DFT results

Crystal & Symmetry & System & experiment & Method & Remark & Workfunction [eV] \\
\hline
WC-type niobium mononitride & No. 187 & (11$\bar{2}$0) facet, d$_{slab}$ = 8.8 Å & NbN (phase not stated): work function 3.92 eV & GGA-PBEsol & - & 4.2 \\
IrNiSi$_2$ & No. 31 & (100) facet, d$_{slab}$ = 6.9 Å & - & GGA-PBEsol & - & 5.0 \\
titanium dihydride & - & (111)-oriented film, t ≈ 10 Å, outermost H atoms replaced with Br & - & MS2 & - & 3.4 \\
ZnAg$_3$ & No. 12 & (010) facet, d$_{slab}$ = 5.7 Å & - & LDA & - & 4.7 \\
titanium monosilicide & - & (100)-oriented film, thickness ≈ 7 Å & - & GGA-PBEsol & - & 4.0 \\
BiSn$_3$Ni$_3$ & No. 8 & (010) facet, d$_{slab}$ = 10.2 Å & - & LDA & - & 4.7 \\
tetragonal molybdenum disilicide & - & (110) facet, d$_{slab}$ = 9.0 Å & MoSi2 (I4/mmm): work function 4.73 eV & vdW-DF-C09 & - & 4.2 \\
SnGeTeSe3 & - & sheet & - & GGA-PBE & doubtful & 5.3 \\